DFT results

Crystal	Case	Theory	Remark	Initial-state energy (molecule next to the bond) referenced to the free gas and the bare glass [eV]
porous carbon-doped oxide (SiCOH) with a methyl-to-silicon ratio of 2:3 (Si$_{27}$C$_{18}$O$_{45}$H$_{54}$ supercell)	reaction Si-CH3 + HF → Si-F + CH4 of one molecule with one Si-CH3 bond, at one 1.84 Å bond picked for a low transition state, with the attacked Si bonded to O at 1.62, O at 1.62, O at 1.63 and C at 1.84 Å, and the leaving C to H at 1.09, H at 1.10, H at 1.10 and Si at 1.84 Å at angles of 110°, 111° and 111° to the bond	r2SCAN on r2SCAN+rVV10 geometries	not checked against measurements; the glass is a bond-switching model	-0.36